Computed values

1. reidite (zirconium silicate): DFT-HSE06 calculated minimum direct energy gap 6.08 eV
2. RbBiO2 (C2/c): DFT-HSE06 calculated minimum direct energy gap 3.06 eV
3. CaPtRh2O6 (Cmcm): DFT-r2SCAN net spin moment 0.00 μ_B/atom
4. NiSbSe (P213): DFT-r2SCAN formation energy per atom -0.31 eV per atom
5. elpasolite Cs2KVF6: PET-OMat, quasi-harmonic to first order (on a structure that the potential relaxed and DFT didn't) αL (directional avg., 300 K, ML potential) 28.3 10⁻⁶/K, average Grüneisen parameter at 300 K from a machine-learning potential 1.41, αa(300 K) from a machine-learned interatomic potential 28.3 10⁻⁶/K, b-axis CTE at 300 K (ML potential) 28.3 10⁻⁶/K, linear thermal expansion coefficient αc at 300 K calculated with a machine learning interatomic potential 28.3 10⁻⁶/K
6. L21 Pd2MnIn: DFT-r2SCAN V/N 16.2 Å³/atom
7. In2Te2BrCl (Pm): optB86b-vdW formation energy per atom -0.61 eV per atom
8. Ca2CoRhH6 (Fm-3m): DFT-r2SCAN max. atomic moment 1.05 μ_B, saturation magnetization 0.04 T, magnitude of the spin polarisation of the Fermi-level density of states 60 %, energy gain of the FM state over the most stable alternative spin configuration 47.7 meV per magnetic atom
9. La3Te4 (I-43d): r2SCAN+rVV10 main component Vzz of the lanthanum EFG tensor 3.90 10²¹ V/m², ηQ(La) 0.00, frequency of the ¹³⁹La ±5/2 ↔ ±7/2 NQR transition 4.16 MHz, magnitude of eQV_zz/h for ¹³⁹La 19.42 MHz
10. GaAlSe2 (R3m): r2SCAN+rVV10 with independent particles and HSE06's gap, where absorption reaches 1 per μm (remark: by direct transitions alone, 0.70 eV above the indirect gap) photon energy at which the absorption coefficient reaches 1 μm⁻¹ 2.55 eV
11. YSbTe (P4/nmm): DFT-r2SCAN V/N 28.3 Å³/atom
12. La2Lu3Pd2Ag2 (I4/mmm): DFT-r2SCAN energy relative to competing phases 26 meV/atom, electronic density of states at the Fermi level N(EF) 0.78 per eV per atom
13. CaHf2S4 (P2/m): DFT-PBEsol V/N 20.7 Å³/atom
14. Ge2Sb2Te5 (P3m1): DFT-HSE06 calculated bandgap energy 0.32 eV; vs experimental value: Ge2Sb2Te5 (amorphous): optical gap 0.7 eV (optical absorption)
15. AgTaO3 (R-3c): DFT-HSE06 calculated minimum direct energy gap 3.60 eV, ρ_calc 9.20 g/cm3, energy relative to competing phases 8 meV/atom; vs experimental value: AgTaO3 (perovskite type): density 9.244 g/cm³ (X-ray cell volume)
16. ThZrCo2Ge4 (Immm): DFT-r2SCAN energy relative to competing phases -27 meV/atom, electronic density of states at the Fermi level N(EF) 0.42 per eV per atom
17. CuIn5S8 (F-43m): DFT-r2SCAN ρ_calc 4.81 g/cm3, energy relative to competing phases -7 meV/atom, cohesive energy per atom 3.56 eV per atom; vs experimental value: Cu0.5In2.5S4 (alloy, spinel, Fd-3m): density 4.85 g/cm³ (X-ray density)
18. W2Sb3O9(BO3) (P1): DFT-r2SCAN ρ_calc 5.65 g/cm3, energy relative to competing phases 52 meV/atom, cohesive energy per atom 5.48 eV per atom
19. PbHg2F6 (P-3m1): DFT-r2SCAN formation energy per atom -1.93 eV per atom
20. K9Ca3Rh4Si4 (P4/nmm): DFT-r2SCAN ρ_calc 1.78 g/cm3, energy relative to competing phases 35 meV/atom, cohesive energy per atom 3.21 eV per atom, electronic density of states at the Fermi level N(EF) 0.57 per eV per atom
21. Na3Cu4Se4 (C2/m): r2SCAN+rVV10 minimum ħω_p over polarizations 0.31 eV, total solar absorptance of a smooth, flat surface 70 %, negative of the ratio of the real to the imaginary part of the permittivity at 633 nm 0.00, 633 nm reflectivity 21 %
22. ZnC2PH6F (P21/c): DFT-HSE06 calculated bandgap energy 4.02 eV
23. Cs3Na2TaO5 (Cc): DFT-HSE06 calculated bandgap energy 3.81 eV
24. Tl4PbTe3 (I4/mcm): r2SCAN+rVV10 ρ_calc 9.04 g/cm3, energy relative to competing phases -27 meV/atom, cohesive energy per atom 2.90 eV per atom; vs experimental value: density 9.161 g/cm³ (tetragonal, calculated from measured lattice parameters, X-ray)